HSE06 run on O vacancy in amorphous In–Ga–Zn–O with a cation ratio In:Ga:Zn of 4:1:1, average over 4 sites with 3 In + 1 Zn around the O site, EF at the CBM, relative to ½O₂ (remark: a learned potential made the glass; not checked against measurements; some of its traps are shallow in r2SCAN, and may ionise in a larger cell) finished: E_f (q = 0) = 3.53 eV
r2SCAN run on zinc-blende GaAs, Nᵢ center, charge state +1 finished: Q_As (Bader, single atom at r = 3.7 Å from the defect centre) = -0.65 e, Q_Ga (Bader, single atom at r = 3.8 Å from the defect centre) = 0.68 e, Ga Bader charge averaged over 2 atoms located 4.0 Å from the center of the defect = 0.63 e, Q_As (Bader, single atom at r = 4.0 Å from the defect centre) = -0.66 e, Q_As (Bader, single atom at r = 4.2 Å from the defect centre) = -0.66 e, Q_Ga (Bader, single atom at r = 4.5 Å from the defect centre) = 0.67 e
optB88-vdW//rev-vdW-DF2 run on CCHCHCHC* + O* → CCHCCHC* + OH* on Co(0001) (remark: the same calculation in rev-vdW-DF2 missed its lab check) finished: activation energy relative to the separately adsorbed reactants = 1.98 eV
vdW-DF2 run on HCOOH on W(110) bearing a (2×1) half layer of O at threefold sites, non-dissociative adsorption, θ = 0.88 nm⁻² (remark: not checked against measurements; at best metastable, as a reacted form is lower in r2SCAN+rVV10) finished: electronic adsorption energy ΔE_ads, exothermic negative = -0.43 eV
transition-state theory on RPBE//r²SCAN+rVV10 run on otherwise H-covered Ge(001) with a (2×1) reconstruction, reaction Cl* + H* → HCl(g) (recombinative desorption; both atoms leave one Ge atom) with both atoms from the first of two neighbouring top atoms that aren't dimerised (GeH-Cl and GeH-H), surface supercell of 2.56 nm² (remark: r2SCAN+rVV10 missed its lab check on barriers) finished: log10 k (k in s⁻¹) at 300 °C = 0.1, log10 k (k in s⁻¹) at 400 °C = 2.2, log10 k (k in s⁻¹) at 500 °C = 3.7
r²SCAN+rVV10//rev-vdW-DF2 run on MoOF on Mo(111) (remark: the same calculation in rev-vdW-DF2 missed its lab check) finished: adsorbate binding energy (negative = attractive) = -6.70 eV, formation energy (reference phases: Mo(s), HF(g), H₂O(g), H₂(g)) = -3.31 eV
r2SCAN run on Al1 Ni1 (#221), Sn_Al center (remark: not checked against measurements) finished: relative formation energy of Sn (most stable site = 0) under extreme Ni-rich conditions, at which a native defect forms at no energy cost = 0.00 eV, relative formation energy of Sn (most stable site = 0) under extreme Al-rich conditions, at which a native defect forms at no energy cost = 0.00 eV, formation energy above that of the most favorable Sn site, for chemical potentials at the middle of their allowed range = 0.00 eV
r²SCAN-D4//ωB97X-D3(BJ) run on dissociative (e,2e) reaction of gas-phase O₂CH leading to neutral CO₂ and the H⁺ ion, parent molecule: the neutral radical of the formato ligand (remark: not checked against measurements) finished: reaction threshold energy from thermochemistry at 0 K = 13.29 eV
PBEsol run on 180° domain wall on (010) in polar orthorhombic (Pca21) HfO₂, tetragonal-like pattern retained with a half-cell shift of the polar layers, biaxial strain of -2% normal to the polar axis (remark: not checked against measurements) finished: domain-wall energy = 416.3 mJ/m², rigid-wall hopping barrier for one step, O staying in its cation tetrahedron = 119.8 mJ/m², polarization change across the domain wall, O staying in its cation tetrahedron = 120.9 μC cm⁻²
rev-vdW-DF2 run on adsorbed BH₃ on Ir(111) with preadsorbed F at 13.6 atoms/nm², A = 1.03 nm² finished: length of the longest B-H bond within the adsorbed species = 1.21 Å
B3LYP-D4/C-PCM run on intermediate in the aqueous cleavage of the Si-C bond of Si(CH2SiH3)F2-CH2SiH3 (a cluster model of SiC or SiCO) by OH⁻, 3 further explicit waters, etchant at 1 mol/L, associative path; at this point: adduct finished: Si–C(leaving group) distance = 1.883 Å, internuclear separation R(Si–O) of the new bond = 1.709 Å, angle subtended at the central atom by the added group and the leaving group = 119 deg
ωB97X-D3(BJ) run on CH₃CH₂OH···Si(OCH₃)(OSiH₃)₃ reactant complex on the gas-phase pathway to Si(OH)(OSiH₃)₃ + CH₃CH₂OCH₃, singlet; second reactant: a molecular model of a methoxy group; surface modeled: silica finished: r_C–O (bond formed during the reaction) = 3.78 Å, Mayer bond order for the carbon–oxygen bond established in the course of the reaction = 0.00
HSE06-D3//r²SCAN+rVV10 run on HCHO adsorbed on α-cristobalite SiO2(101) with 4.9 single silanols per nm², coverage 0.61 per nm², intact (remark: the same calculation in r2SCAN+rVV10 missed its lab check; at best metastable, as a reacted form is lower in r2SCAN+rVV10) finished: electronic adsorption energy ΔE_ads, exothermic negative = -0.57 eV
LAK on r²SCAN geometries run on As-doped 4H-SiC (P6₃mc, 1.56% of C sites substituted, 7.6×10²⁰ cm⁻³), ordered neutral h-site dopants, 4 Si neighbors, undoped-host lattice (r2SCAN), site sym. 3m, w/o SOC (remark: not checked against measurements; another form is close in energy, and other methods may prefer it) finished: VBM energy of the doped crystal relative to the pristine VBM, after alignment at the host cores = 0.037 eV, VBM spectral weight = 93 %, atom-projected weight of As at the valence band edge EV = 4.6 %, ΔE_CBM (doped minus undoped, host cores aligned) = -0.099 eV, spectral weight retained by the conduction band edge = 91 %, As contribution to the conduction band minimum = 1.5 %
DD-RSH-CAM run on β-Si₃N₄, Arᵢ center finished: nearest-neighbour Ar–N distance, charge state 0 = 2.62 Å
LDA run on wurtzite AlN with Gd on 16.7% of the cation sites, (0001) film at +2% biaxial strain, one quasi-random Al40Gd8N48 cell (remark: the same calculation in r2SCAN+rVV10 missed its lab check) finished: electromechanical coupling coefficient k_t² = 14.6 %
CCSD(T)//ωB97X-D3(BJ) run on the gas-phase dissociative ionization e⁻ + SiFCl → SiCl⁺ + F + 2 e⁻ (remark: not checked against measurements) finished: reaction threshold energy from thermochemistry at 0 K = 13.64 eV
r2SCAN run on an N vacancy near the interface of Si3N4 on the polar faces of Al0.25Ga0.75N, 1.4 Å into the Al0.25Ga0.75N from interface 1, the metal face, (0001), of Al0.25Ga0.75N against Si3N4, total charge +2, reaction: H in the N vacancy → the vacancy + H on a nearby anion (remark: one path at one site in one model; not checked against measurements) finished: Ea (forward) = 2.25 eV
PBEsol run on β-LiAl (Fd-3m) finished: cell length a = 6.319 Å; vs lab value: a = 6.38 Å (δ, precipitate in Al-Li alloys)
ωB97M-V/SMD//B3LYP-D4 run on HF-mediated Si–N bond cleavage in the Si(NH₂)₃-NH₂ cluster model of SiN_x in water, 3 additional explicit H₂O, etchant at 1 mol L⁻¹, associative reaction path (remark: this method missed its lab check; the change with temperature is unreliable; ωB97M-V's Si-N barriers are far below those from measured etch rates) finished: ΔG‡ at 80 °C (maximum rise in G from the reactants or any prior minimum) = 15.1 kJ mol⁻¹, log10 of the reaction rate per bond in 1/s from the Eyring equation at 80 °C with 1 M etchant = 10.6
rev-vdW-DF2 run on SiI₂ adsorbed on Si-terminated IrSi(011) (axes b < a < c) finished: ΔE_ZPE upon adsorption = 0.04 eV, net charge of the adsorbed species by Bader analysis = 0.51 e, adsorption-induced work function change at a coverage of one adsorbate per 1.57 nm² = -0.11 eV, highest harmonic wavenumber of the adsorbate = 427 cm⁻¹
LDA run on (110) SrTiO₃/BaTiO₃ perovskite SL, 1 and 1 cation planes in turn, stress-free, space group Pm, pseudocubic axes a ≤ b (remark: not checked against measurements) finished: a-axis length = 3.907 Å, b-axis lattice constant = 3.907 Å, lattice constant c = 3.891 Å, Vf.u. = 59.39 Å^3, average bond angle at the anions bridging octahedra = 175.9 deg, maximum deviation from 90° of the angles between lattice vectors = 0.1 deg
r2SCAN run on cubic Y₂O₃ (#206), Ge interstitial migration, path: the lowest for long-range travel, charge 0 (remark: a rival form or path lies close; it may have changed its form; not checked against measurements) finished: migration energy at +2% biaxial strain in the (001) plane for the most favorable orientation = 0.656 eV
r2SCAN run on diamond (C), Cᵢ center, most stable configuration of each charge state finished: Ω_rel for q = +1 with EF at the valence-band maximum = 10.7 Å^3, relaxation volume in charge state +1 with the Fermi level at the conduction band minimum = 11.5 Å^3, min. slope of formation energy vs. (001) biaxial tensile strain across orientational variants of the defect, q = +1, EF = VBM = -783 meV/%, maximum dE_f/dε over defect orientations for biaxial tensile strain in the (001) plane, q = +1, EF at the VBM = -232 meV/%, dE_f/dε for uniaxial stress ∥ [110] (ε > 0 in tension, q = +1, EF = E_VBM, min. over orientations) = -386 meV/%, max. dE_f/dε over orientations (uniaxial stress ∥ [110], tensile ε > 0, q = +1, EF = E_VBM) = -115 meV/%
r²SCAN+rVV10 run on wurtzite AlN with substitutional Zn (8.33% of cations) and substitutional O (8.33% of anions), no applied stress, one SQS realization with cell contents Al₄₄Zn₄N₄₄O₄ finished: effective coordination of O atoms = 3.4, mean bond distance of O to its bonded neighbours = 1.901 Å
r²SCAN with HSE06 band edges run on 4H-SiC, Be_Si center, site 2b, first coordination shell 4 × C, average site–C distance 1.89 Å (remark: a lower state may be missing; a further charge may be stable) finished: upper limit of the stable charge-state range = 0.00 e, lowest stable charge state q = -2 e
r2SCAN run on monoclinic ZrO₂, Fᵢ center, total magnetic moment 1 μB for q = 0 and 0 μB for q = -1, metastable configuration at q = 0 (remark: such barriers missed their lab check, and real ones can be far lower) finished: ΔEb for electron capture, q = 0 (classical, from potential energy curves along the configuration coordinate) = 0.68 eV
HSE06 run on Ga1 In1 O4 Zn1 (#10), Si_Ga–N_O complex, Ga and Zn ordered in rows, charge +1, spin 1/2, on the O site with 2 Ga and 2 Zn at a mean 2.03 Å, about C1 symmetry, nucleus: In with 6 O at 2.13 to 2.28 Å, 3.26 Å from the atom with the most spin (remark: the sign means little, as η is near 1) finished: CQ(¹¹⁵In) = 170 MHz, asymmetry parameter η = 0.93
ωB97M-V/SMD//B3LYP-D4 run on aqueous-phase scission of the molybdenum–oxygen bond in MoO₂(OH)-OMoO₂OH (a molecular model for MoO₃) by the Cl⁻ ion, 3 added explicit waters, c(etchant) = 1 mol/L, via initial addition of the new group to the metal (remark: this method missed its lab check; the change with temperature is unreliable; the metal has fewer neighbors than in many solids, so may react far more easily than its film; the metal may hold too few waters; ωB97M-V's barriers on metals are below measured ones; forms with a further bridge, which can be much lower, were left out) finished: ΔG‡ at 80 °C (maximum rise in G from the reactants or any prior minimum) = 38.5 kJ mol⁻¹, log10 of the reaction rate per bond in 1/s from the Eyring equation at 80 °C with 1 M etchant = 7.2
scalar-relativistic r²SCAN run on an isolated pair of neutral S and W atoms, lowest electronic state found, the interaction energy over the bare nuclei's repulsion (remark: not checked against measurements) finished: interatomic screening function at 0.25 Å separation = 0.160, interatomic screening function at 0.3 Å separation = 0.122, interatomic screening function at 0.35 Å separation = 0.0954, interatomic screening function at 0.4 Å separation = 0.0756, interatomic screening function at 0.45 Å separation = 0.0601, interatomic screening function at 0.5 Å separation = 0.0479
r²SCAN-D4//ωB97X-D3(BJ) run on gas-phase dissociative ionization e⁻ + ZnMe(GeH3) → Zn(GeH3) + CH3⁺ + 2 e⁻ (remark: not checked against measurements) finished: reaction threshold energy from thermochemistry at 0 K = 12.95 eV
rev-vdW-DF2 run on H/Si(001)-(2×1) (fully covered apart from the reacting sites), band of the Ge-Si stretch of SiH3 bonded to Ge (2 modes per cell) at the reacting site after the step Si2H6(g) → SiH3* + SiH3* (at neighbouring atoms of two dimers in one row (bare Ge and bare Ge)), simulation cell of 2.4 nm² (remark: not checked against measurements; the product may have lower forms) finished: absolute IR intensity A per cell (E-field perpendicular to the surface) = 0.0 km/mol